Computed values

| compound | space group | method | result |
|---|---|---|---|
| Sc6Co5Ni | Cmmm | r2SCAN meta-GGA | Sc-3d N(E_F) per eV per Sc atom 0.31; Co-3d N(E_F) per eV per Co atom 0.14; Ni-3d N(E_F) per eV per Ni atom 0.11 |
| Lu3Ru2Hg | P4/mmm | r2SCAN meta-GGA | Lu-5d N(E_F) per eV per Lu atom 0.49; Lu-4f N(E_F) per eV per Lu atom 0.004; Ru-4d N(E_F) per eV per Ru atom 0.43; Hg-5d N(E_F) per eV per Hg atom 0.030 |
| Ni3AuN | Cmmm | r2SCAN meta-GGA | Ni-3d N(E_F) per eV per Ni atom 0.83; Au-5d N(E_F) per eV per Au atom 0.11; N-2p N(E_F) per eV per N atom 0.50 |
| Ca5AuSn4 | P4/mmm | r2SCAN meta-GGA | Ca-3d N(E_F) per eV per Ca atom 0.26; Au-5d N(E_F) per eV per Au atom 0.034; Sn-5s N(E_F) per eV per Sn atom 0.050; Sn-5p N(E_F) per eV per Sn atom 0.40 |
| La6P3TeSe2 | C2/m | r²SCAN+rVV10 | La-5d N(E_F) per eV per La atom 0.62; La-4f N(E_F) per eV per La atom 0.093; P-3p N(E_F) per eV per P atom 0.059; Te-5s N(E_F) per eV per Te atom 0.002; Te-5p N(E_F) per eV per Te atom 0.072; Se-4p N(E_F) per eV per Se atom 0.064 |
| Sr5Ag5Zn2 | C2/m | r2SCAN meta-GGA | Sr-4d N(E_F) per eV per Sr atom 0.68; Ag-4d N(E_F) per eV per Ag atom 0.028; Zn-3d N(E_F) per eV per Zn atom 0.005 |
| Tm2Au2In | P4/mbm | r2SCAN meta-GGA | Tm-5d N(E_F) per eV per Tm atom 0.71; Au-5d N(E_F) per eV per Au atom 0.063; In-5s N(E_F) per eV per In atom 0.035; In-5p N(E_F) per eV per In atom 0.39 |
| Mn3Au5 | P4/mmm | r2SCAN meta-GGA | Mn-3d N(E_F) per eV per Mn atom 0.27; Au-5d N(E_F) per eV per Au atom 0.056 |